Computed values

DFT (PBEsol) predicts that ordered Hf0.5Zr0.5RhSb in R3m has a volume of 20.3 A^3/atom.